Calculated properties

Formula & Symmetry & Theory & Magnetization M [Bohr magnetons per atom] \\
\hline
Zr₃Re₅Os & R3̄, no. 148 & r²SCAN & 0.00 \\